Calculated properties

When tetragonal HfNi2Si2 in P4/nmm is calculated with HISS, the calculated energy band gap is 0.00 eV.
We ran r²SCAN+SOC on the (100) surface of monoclinic Zr6MoAg in C2/m (9.3 Å film) and found that its work function is 3.88 eV.
We ran r²SCAN on monoclinic YCu4Ga8 in C2/m and found that its mean density of states in a window of roughly ±0.4 eV centred on EF is 0.266 states/eV per atom.
When TaMnCoAl in F-43m is calculated with r²SCAN, the Hill shear modulus is 145.7 GPa, the Hill Young's modulus EH is 360.4 GPa, the elastic modulus C11 is 418.5 GPa, the elastic modulus C12 is 133.1 GPa, the elastic modulus C44 is 147.8 GPa and the VRH Poisson's ratio is 0.237.
We ran GGA-PBEsol on a neutral Cr vacancy in ZrTaCr2O8 in Cmmm (24-atom cell) and found that its mean density of states in a window of roughly ±0.4 eV centred on EF is 0.261 states/eV per atom, its degree of spin polarisation around EF is 96.21 %, its net μ_spin per cell is 4 μB and its highest spin moment of any atom is 1.917 μB.
We ran HSE on the point defect H_i^0 in hexagonal Mg3Ga in P-6m2 (48-atom cell) (remark: doubtful) and found that its mean density of states in a window of roughly ±0.4 eV centred on EF is 0.352 states/eV per atom.
We ran r²SCAN on the point defect Sb_Se^0 in a sheet of SbSe2 (48-atom cell) and found that its vertical distance between the top and bottom atoms is 4.086 Å, its average outward displacement of the defect's nearest neighbors is 0.210 Å and its maximum atomic displacement in the host lattice is 1.185 Å.
When the (100) surface of LaPtPdAl2 in P4/nmm (4.4 Å film) is calculated with r²SCAN (remark: doubtful), the mean density of states in a window of roughly ±0.2 eV centred on EF is 0.496 states/eV per atom.
When the (100) surface of Cd3Zn2S5 in C2 (4.5 Å film) is calculated with HSE, the calculated Eg (direct) is 3.300 eV.
When the point defect I_Cl (site 1 of 2) in rhombohedral Ag2PbSnCl6 in R3 (1 in 24) is calculated with r²SCAN, the substitution energy E_sub is 0.73 eV.
When the (100) surface of tetragonal Sr6InAl in I4/mmm (5.7 Å film) is calculated with r²SCAN (remark: doubtful), the mean density of states in a window of roughly ±0.2 eV centred on EF is 0.810 states/eV per atom.
We ran DFT-LDA on a (0001) film of Fe (about 8 Å thick, with Ag for the outermost Fe) and found that its work function is 5.15 eV.
When orthorhombic V3Mo2Sn in Cmmm is calculated with MACE-MPA-0 (machine-learned potential), the Hill shear modulus is 65.20 GPa, the Hill Young's modulus EH is 174.7 GPa, the max. Γ phonon freq. (computed cell) is 275.1 1/cm, the energy relative to the composition-weighted average of Mo5Sn and V5Sn in their Cmmm forms is -111.7 meV atom⁻¹, the VRH Poisson's ratio is 0.340 and the vL (polycrystal) is 5.653 km s⁻¹.
We ran HISS on the point defect V_Ge^0 (site 11 of 15) in triclinic Ge15C in P1 (32-atom cell) and found that its mean density of states in a window of roughly ±0.4 eV centred on EF is 0.120 states/eV per atom.
When the point defect Zn_Al (4-fold site) in hexagonal LuAl3C3 in P6_3/mmc (16.7% Zn) is calculated with r²SCAN, the cell parameter a is 3.395 Å, the ⟨dNN⟩ (dopant site, 4-fold coordination) is 2.094 Å and the atomic volume change ΔΩ/Ω0 is 0.421 %.
We ran r²SCAN on the (100) surface of D022 MoNi3 in I4/mmm (5.3 Å film) and found that its mean nearest-neighbour distance is 2.451 Å, its separation of the film's two opposite outermost atomic planes is 3.550 Å and its shortest interatomic distance is 2.433 Å.
We ran r²SCAN on the (100) surface of monoclinic gallium diiodide in C2 (8.2 Å film) and found that its conduction band minimum below the vacuum level is 3.62 eV.
When monoclinic In2GaAs3 in P2_1 is calculated with HISS, the calculated largest gap near EF is 0.879 eV and the calculated E_LUMO − E_HOMO is 0.879 eV.
When the point defect Hf_Ta in half-Heusler TaCoSn (1 in 8) is calculated with SOGGA (remark: doubtful), the net μ_spin per cell is 0.495 μB and the highest spin moment of any atom is 0.050 μB.
We ran HISS+SOC on the (110) surface of CaYAuSn in F-43m (5.2 Å film) and found that its calculated Eg (direct) is 0.551 eV.
We ran SevenNet-0 (machine-learned potential) on the point defect V_Ag^0 in monoclinic K4AgAuP2 in C2/m (32-atom cell, from the pure elements) and found that its ΔEf is 0.87 eV.
We ran rVV10 on a sheet of MgPb2I6 in C2/m (3 layers) and found that its conduction band minimum below the vacuum level is 3.78 eV.
When the (110) surface of chalcopyrite InGaSb2 (11.2 Å film) is calculated with MS-PBEl, the conduction band minimum below the vacuum level is 3.91 eV.
We ran r²SCAN+rVV10 on the (001) surface of monoclinic CuMnBiSe3 in P2_1/m (16.5 Å film) (remark: not the ground state) and found that its E_vac − E_VBM is 5.30 eV.